DFT results

compound	case	theory	remark	NQCC C_Q for ¹⁷O [MHz]	quadrupole asymmetry parameter η
amorphous InGaZnO4 (cooled at 270 K/ps)	O atom (bonded to 1 In and 2 Ga; 3.02 Å from the defect) at interstitial H (charge -1; as H on metal; nearest metals Zn at 1.7 Å, In at 1.9 Å, Ga at 2.9 Å, In at 3.1 Å and Ga at 3.5 Å)	r2SCAN meta-GGA	such values missed their lab check; a learned potential made the glass; usually not the lowest form at this charge; includes a lasting rearrangement of the glass	6.37	0.46